Simulation summary

Ba2CoIr3O12 (C2/m), 193Ir Mössbauer spectrum | DFT (r2SCAN) | mean IS (vs. metallic Ir) 0.36 mm/s
AuRhFe$_2$ (I4/mmm) | hybrid DFT (HSE06) | theoretical E$_g$ 0.00 eV
EuKF$_4$ (Pnma) | DFT (r2SCAN) | volume per atom 14.5 Å^3/atom
HfTiNi (Cmcm) | DFT (r2SCAN) | magnitude of the Ti quadrupole coupling constant 8.83 MHz | highest-frequency Ti NQR line 1.87 MHz | electric field gradient V$_{zz}$ at Ni -1.25 ×10²¹ V/m² | EFG asymmetry (Ni) 0.22 | magnitude of the Ni quadrupole coupling constant 4.88 MHz | highest-frequency Ni NQR line 2.46 MHz
Ca$_8$H$_2$As$_4$O (I4/mmm) | DFT (r2SCAN) | mean Ca Bader volume 14.1 Å³ | mean H Bader volume 9.7 Å³ | mean As Bader volume 43.1 Å³ | mean O Bader volume 14.9 Å³
Mn$_2$O$_5$P (C2/c) | r2SCAN+U shifted to the HSE06 gap | theoretical absorption onset relative to the band gap 0.11 eV | threshold energy for direct absorption of 10 per micrometer 2.17 eV | theoretical maximum power conversion efficiency of a 0.5 μm thick solar cell from direct absorption 18.8 %
Al$_2$ZnAu$_4$Y (R-3m) | DFT (r2SCAN) | formation energy -0.55 eV per atom
Ca3Au2Ge (Cmmm) | DFT (r2SCAN) | orbital-resolved DOS at E$_F$ for Ca 3d (eV⁻¹ per Ca atom) 0.34 | orbital-resolved DOS at E$_F$ for Au 5d (eV⁻¹ per Au atom) 0.041 | orbital-resolved DOS at E$_F$ for Ge 4s (eV⁻¹ per Ge atom) 0.021 | orbital-resolved DOS at E$_F$ for Ge 4p (eV⁻¹ per Ge atom) 0.51
AgFr$_2$SbBr$_6$ (Fm-3m) | r2SCAN+rVV10 | Ag 4d orbital occupancy per atom 9.9 | mean energy of the filled silver 4d states measured from the valence band edge -3.26 eV | Sb 5s orbital occupancy per atom 2.0 | mean energy of the filled antimony 5s states measured from the valence band edge -8.40 eV | Sb 5p orbital occupancy per atom 2.2 | Br 4p orbital occupancy per atom 5.5
Pb$_2$CN$_2$Br$_2$ (C2/m) | r2SCAN+rVV10 | formation energy -0.47 eV per atom
Bi2AsS (R-3m) | r2SCAN+rVV10 | plasma energy ħω_p 6.72 eV | Fermi velocity v$_F$ (rms) 9.95 ×10⁵ m/s | electrical resistivity times electron MFP 11.6 ×10⁻¹⁶ Ω m² | minimum plasma frequency 5.80 eV | maximum plasma frequency 8.26 eV | figure of merit ρλ along the optimal transport axis 8.13 ×10⁻¹⁶ Ω m²
C$_{10}$H$_{12}$N$_2$O$_2$ (P-1) | r2SCAN+rVV10 | valence-band separation E$_{v1}$ − E$_{v2}$ 0.05 eV
Bi$_2$AgS$_3$Cl (P2$_1$/m) | DFT (r2SCAN) | Ag 4d orbital occupancy per atom 9.9 | mean energy of the filled silver 4d states measured from the valence band edge -3.07 eV | Bi 6s orbital occupancy per atom 2.0 | mean energy of the filled bismuth 6s states measured from the valence band edge -10.29 eV | Bi 6p orbital occupancy per atom 2.1 | S 3p orbital occupancy per atom 4.7
Sn$_2$Au$_4$Y (R-3m) | DFT (r2SCAN) | electric field gradient V$_{zz}$ at Y -0.44 ×10²¹ V/m² | EFG asymmetry (Y) 0.00
rutile titanium dioxide | r2SCAN shifted to the HSE06 gap | refractive index in the long-wavelength limit 2.45 | ion-clamped dielectric constant 5.99 | real refractive index (589 nm) 2.57 | Δn (long-wavelength limit) 0.185 | birefringence at a wavelength of 589 nm 0.202 | Abbe number (ν$_d$) 16 [expt.: refractive index = 2.903 (rutile, at 589 nm, higher of two principal indices), electronic permittivity = 7.3 (rutile, square of refractive index), size of the birefringence = 0.287 (rutile, visible)]
Al$_3$CoSc$_8$ (P6$_3$mc) | DFT (r2SCAN) | mean Sc Bader volume 13.7 Å³ | mean Co Bader volume 32.4 Å³ | mean Al Bader volume 35.5 Å³
Sn$_4$PtPd$_3$Ca$_2$ (P-4m2) | DFT (r2SCAN) | orbital-resolved DOS at E$_F$ for Ca 3d (eV⁻¹ per Ca atom) 0.34 | orbital-resolved DOS at E$_F$ for Pd 4d (eV⁻¹ per Pd atom) 0.22 | orbital-resolved DOS at E$_F$ for Pt 5d (eV⁻¹ per Pt atom) 0.34 | orbital-resolved DOS at E$_F$ for Sn 5s (eV⁻¹ per Sn atom) 0.053 | orbital-resolved DOS at E$_F$ for Sn 5p (eV⁻¹ per Sn atom) 0.47
ScSrSi$_4$N$_7$ (P6$_3$mc) | DFT (r2SCAN) | r²SCAN bandgap excluding SOC 3.56 eV
PuLiCsBr$_5$ (C2/c) | r2SCAN+rVV10 | abs(m$_{spin}$) on Pu (SOC) 4.63 μ_B | total spin moment (SOC included) 4.85 μB per formula unit
MnAs2Te4 (C2/m) | r2SCAN+rVV10 | Te 5s orbital occupancy per atom 1.9 | mean energy of the filled tellurium 5s states measured from the valence band edge -11.18 eV | Te 5p orbital occupancy per atom 4.3 | mean energy of the filled tellurium 5p states measured from the valence band edge -2.82 eV
ZrCs$_2$Br$_4$F$_2$ (C2/m) | r2SCAN+rVV10 | electron effective mass along the b axis 1.1 mₑ | effective electron mass at 17° to the [10−1] direction 25 mₑ
K2Ce2MgSe6 (C2/m) | r2SCAN+SOC | spin-orbit-induced spin splitting in the valence band 0.00 meV | coefficient α of the SOC-induced valence-band spin splitting 0.00 eV Å | conduction-electron spin splitting 0.00 meV | spin-splitting coefficient α for conduction electrons 0.00 eV Å
YNiSiC (P4/nmm) | DFT (r2SCAN) | plasma energy ħω_p 3.57 eV | Fermi velocity v$_F$ (rms) 4.41 ×10⁵ m/s | electrical resistivity times electron MFP 18.3 ×10⁻¹⁶ Ω m² | minimum plasma frequency 3.44 eV | maximum plasma frequency 3.63 eV | figure of merit ρλ along the optimal transport axis 17.8 ×10⁻¹⁶ Ω m²
Al$_2$IrBa (Cmcm) | DFT (r2SCAN) | shortest Ir–Al distance 2.54 Å | shortest Ba–Ir distance 3.20 Å